formula & space group & case & method & remark & result \\
\hline
a Si dangling bond (backed by two Si and one O) near the interface of HfO2/SiO2 on Si(001) (model 2) & - & 0.5 Å into the Si from interface 1, the upper (001) face of Si against SiO2, total charge 0, reaction: Si• + HF → Si-F + H & HISS & one path at one site in one model; the released atom ends up bonded, not free; an end point may not be fully relaxed; the reactants have a lower arrangement; not checked against measurements & E$_a$ (forward) 1.13 eV; reaction energy (negative = exothermic) -2.15 eV \\
amorphous indium gallium zinc oxide with an atomic ratio of In:Ga:Zn = 1:4:1 & - & O atom (bonded to 1 In, 1 Ga and 1 Zn; 3.15 Å from the defect) at interstitial H (charge -1; as H on metal; nearest metals Ga at 1.6 Å, Zn at 2.7 Å, Ga at 3.1 Å, Ga at 3.2 Å and Zn at 3.3 Å) & r2SCAN & such values missed their lab check; a learned potential made the glass; usually not the lowest form at this charge & C_Q(¹⁷O) 4.73 MHz; η (EFG) 0.80 \\
C & Fd-3m & B on C's site next to O on C's site, charge 0, spin 1/2, about Cs symmetry, nucleus: B with 3 C at 1.56 to 1.58 Å and 1 O at 1.58 Å, part of the defect, 2.81 Å from the atom with the most spin & HSE06 & in a test radical the isotropic part was over 25% off the all-electron value & principal ¹¹B hyperfine coupling constant of smallest magnitude -0.69 MHz; middle ¹¹B hyperfine tensor eigenvalue (ordered by magnitude) -1.24 MHz; ¹¹B principal hyperfine component A$_{zz}$ (largest in magnitude) 2.59 MHz; core polarisation term of the ¹¹B isotropic HFCC -0.05 MHz \\
C$_2$H$_2$* scission to CHC* + H* on Si-terminated ZrSi$_2$ (021) (axis convention c < a < b) & - & - & RPBE//rev-vdW-DF2 & not checked against measurements & reaction energy with each species adsorbed separately 0.35 eV \\
a-InGaZnO$_4$ (cooling rate 3 K/ps) & - & O atom (bonded to 2 In and 1 Zn; 3.92 Å from the defect) at an O vacancy with one H 3.6 Å away (charge -1; as H on metal; the missing O was bonded to 2 In and 1 Zn; the metals nearest to the vacant site are Zn at 1.4 Å, Ga at 1.5 Å, In at 2.4 Å, Zn at 2.9 Å and Zn at 3.5 Å) & LAK on r2SCAN geometries & such values missed their lab check; a learned potential made the glass; metals trap two of the electrons, and in HSE06 such forms are almost never as stable as charge +1 & C_Q(¹⁷O) 4.20 MHz \\
substitutional W on the Si site 2.8 Å below the Si/Ti-terminated C54-TiSi$_2$(131) surface & - & indices refer to a cell with a < b < c & RPBE on rescaled rev-vdW-DF2 geometries & the same calculation in rev-vdW-DF2 missed its lab check on pure metals & substitutional formation energy E$_{form}$ (W supplied by solid tungsten, Si removed to solid silicon) 1.52 eV; energy of the impurity at this site relative to the same kind of site 4.6 Å deep (negative means more stable here) -0.44 eV \\
the reaction H2O* → OH* + H* on Ru(0001) precovered with 1.9 (MeCp) per nm² & - & 1.59 nm² cell & RPBE//rev-vdW-DF2 & the clean surface's cell may differ in width & ΔE$_{TS}$ relative to the clean surface (gas-phase reference for both) -0.01 eV \\
cleavage of the Si–Ge bond by aqueous HF$_2$⁻ in the Si(OH)$_3$-Ge(GeH$_3$)$_3$ cluster model of SiGe & - & 3 added explicit waters, c(etchant) = 1 mol/L, along the associative path & ωB97M-V/C-PCM//B3LYP-D4 & this method missed its lab check; ωB97M-V's barriers for Ge and SiGe are far above those from measured etch rates & Gibbs free energy barrier at 25 °C (largest rise from the reactants or any preceding minimum) 50.3 kJ/mol; log10 of the Eyring rate constant per bond (s⁻¹) at 25 °C and 1 M etchant 4.0 \\
reaction of Ti(CH$_3$)Cl$_3$ with H$_2$O$_2$ to form Ti(CH$_3$)(OOH)Cl$_2$ and HCl in the gas phase & - & - & ωB97M-V//ωB97X-D3(BJ) & - & Eckart transmission coefficient for the highest-energy transition state at 100 °C 1.2; Eckart transmission coefficient for the highest-energy transition state at 200 °C 1.1; Eckart transmission coefficient for the highest-energy transition state at 300 °C 1.1; Eckart transmission coefficient for the highest-energy transition state at 400 °C 1.1 \\
amorphous MgAl$_2$O$_4$ network & - & reaction Al-O + HF → Al-F + H-O of one molecule with one Al-O bond, one site chosen for a low-lying TS, bond length 1.84 Å, attacked Al neighbors: 5 O, leaving O neighbors: 2 Al + 1 Mg, angles to the bond: 94°, 141° & rev-vdW-DF2 on r2SCAN+rVV10 geometries & not checked against measurements; a learned potential made the glass; the search is unsure in glasses with a metal & energy of the unreacted molecule adjacent to the bond vs. the isolated molecule and guest-free glass -0.45 eV \\
amorphous form of Ga$_2$O$_3$ & - & Ga atom (with a share of the trapped electrons; neighbours O at 1.88, 1.97, 1.97 and 2.19 Å; nearest metal Ga at 2.41 Å; 3.28 Å from the defect) at interstitial H (charge -1; as a hydroxyl; nearest metals Ga at 2.4 Å, Ga at 2.5 Å, Ga at 2.7 Å, Ga at 3.3 Å and Ga at 3.3 Å) & r2SCAN ΔSCF & not checked against measurements; a learned potential made the glass; metals trap two of the electrons; includes a lasting rearrangement of the glass; without the cell's charged background, about 0.2 eV higher per unit of positive charge & ΔBE(Ga 2p) relative to the Ga mean in the defect-free film -0.83 eV \\
pristine (0001) facet of β-phase Si$_3$N$_4$ & - & C atom (in C5MoO5; bonded to O and Mo; one of 3 alike) of reacted Mo(CO)6 (split into C5MoO5 (on N and Si) and CO (on N and Si)), θ = 0.67 nm⁻² & r2SCAN+rVV10 & the surface is metastable, as it has a lower form; other products may be lower & C–O bond length 1.14 Å; C–Mo bond length 1.97 Å; height z (z = 0 at the top heavy atom of the adsorbate-free surface) 2.1 Å \\
monoclinic ZrO2 & P21/c & C on O's site next to Si on Zr's site, charge +3, spin 1/2, on the O site with 3 Zr at a mean 2.09 Å, about C1 symmetry, nucleus: Zr with 7 O at 2.05 to 2.46 Å, 3.21 Å from the atom with the most spin & r2SCAN on HSE06 geometries & the isotropic part lacks core polarization; in a test radical the isotropic part was over 25% off the all-electron value & axial hyperfine parameter b of ⁹¹Zr (defined by A∥ = a + 2b) -2.65 MHz \\
hafnium nitride (HfN) & #225 & In diffusion by exchange with a vacancy, on the N sublattice, in a pair with one N vacancy & r2SCAN & - & Bader charge on In in the most stable configuration -1.45 e; local magnetic moment on In in the most stable configuration 0 μB; ground-state relaxation volume 20.4 Å3; nearest indium-hafnium separation in the lowest-energy state 2.51 Å; nearest indium-nitrogen separation in the lowest-energy state 3.22 Å \\
amorphous Y$_2$Si$_2$O$_7$ network & - & one H2 molecule, static structure, most stable location in one simulation box, center-to-nearest-atom distance in undisturbed glass: 2.57 Å, shortest contact: H···O 2.24 Å & r2SCAN+rVV10 & a learned potential made the glass & guest harm. vib. freq. (highest, glass fixed) 4230 1/cm; 2nd highest harmonic frequency of the guest (host atoms fixed) 650 1/cm; ω$_{harm}$ of the guest (3rd highest mode, fixed host) 510 1/cm; harmonic vibrational frequency of the guest's 4th highest mode with the glass atoms frozen 380 1/cm; harmonic vibrational frequency of the guest's 5th highest mode with the glass atoms frozen 350 1/cm; harmonic vibrational frequency of the guest's 6th highest mode with the glass atoms frozen 290 1/cm \\
amorphous indium gallium zinc oxide with an atomic ratio of In:Ga:Zn = 10:1:1 & - & O atom (bonded to 3 In at 2.09 to 2.24 Å), pristine, quenched model 5 & r2SCAN with semicore states & such values missed their lab check; a learned potential made the glass & C_Q(¹⁷O) 3.17 MHz \\
wurtzite aluminum nitride & #186 & Hf atom occupying an Al lattice site complexed with a Sc atom occupying an Al lattice site (Hf$_{\mathrm{Al}}$–Sc$_{\mathrm{Al}}$), charge 0, spin 1/2, about C1 symmetry, nucleus: N with 2 Al at 1.83 to 1.85 Å, 1 Hf at 2.02 Å and 1 Sc at 2.07 Å, 2.07 Å from the atom with the most spin & DD-PBE0 on HSE06 geometries & - & isotropic ¹⁴N hfcc 0.17 MHz; dipolar hyperfine coupling T of ¹⁴N (A∥ = A$_{iso}$ + 2T) 1.80 MHz; ¹⁴N quadrupole coupling constant e²qQ/h 0.95 MHz; spin density integrated over the atom's Voronoi cell 0.049 electrons \\
gas-phase insertion pathway from SiH(CH$_3$)$_3$ + GeH$_2$ to CH$_3$GeH$_2$SiH(CH$_3$)CH$_3$ & - & - & ωB97X-D3(BJ) & - & internuclear separation of the reacting Si–C bond in the first reactant 1.87 Å; Mayer's bond order for the reacting silicon-carbon bond in the first-listed reactant 1.11; Si partial charge in the first reactant (Hirshfeld scheme) 0.36 e \\
clean m-HfO$_2$($\bar{1}$11) & - & C atom (bonded to H, N and 2 C; one of 2 alike) of intact adsorbed SiH3(NiPr2), θ = 0.76 nm⁻² & r2SCAN ΔSCF on r2SCAN+rVV10 geometries & its lab check passed, but had no case like this; at best metastable, as a reacted form is lower & C 1s binding energy (referenced to the vacuum level of the adsorbate-free surface, calibrated to one measured line) 290.62 eV \\
interstitial O near the interface of SiO$_2$ on the polar faces of Al$_{0.25}$Ga$_{0.75}$N & - & 2.4 Å into the Al0.25Ga0.75N from interface 2, the N face, (000-1), of Al0.25Ga0.75N against SiO2, bonded to 2 Al + 2 Ga at charge +2, bonded to 2 Al + 1 Ga at charge -2, Fermi level at the VBM of Al0.25Ga0.75N, against O2 molecules & HSE06 & one site in one model; not checked against measurements & formation energy of the defect with charge q = 0 0.51 eV; formation energy of the defect with charge q = -1 3.50 eV \\
reaction TiCpCl2* → TiCpCl* + Cl* on Si/Ti-terminated Ti5Si3(0001) & - & - & harmonic transition-state theory on r2SCAN+rVV10//rev-vdW-DF2 & the same calculation in rev-vdW-DF2 missed its lab check on barriers; run without spin, with rev-vdW-DF2's change with spin added; the program warned about an electronic state & common logarithm of the rate constant of the back reaction in s⁻¹ per site, at 300 °C and unit coverages 4.1 \\
clean rhodium (111) surface & - & ordered monolayer of the alkyne C8H6 (R-C≡CH → RCC* + ½ H2, R = phenyl), surface density 4.02 molecules per nm², 2 in each cell & optB88-vdW on rev-vdW-DF2 geometries & not checked against measurements; noisy by about 0.05 eV & substrate workfunction (WF) before SAM deposition 5.45 eV \\
adsorbed Mo monomer on ML 1T-ZrS$_2$ & - & - & r2SCAN+rVV10 & this method missed its lab check on barriers; assumes that the spin changes freely along the path & adatom migration barrier for hopping in the most favorable direction 1.506 eV \\
single Hf atom adsorbed at an A-type, square-microfaceted step of Ir(111) & - & - & transition-state theory on RPBE with r2SCAN+rVV10's prefactor & the same calculation in r2SCAN+rVV10 missed its lab check on barriers & hopping rate per path for step descent at 25 °C 0.0042 s⁻¹; hopping rate per path for step descent at 100 °C 3.8 s⁻¹; hopping rate per path for step descent at 250 °C 8900 s⁻¹; hopping rate per path for step descent at 400 °C 660000 s⁻¹ \\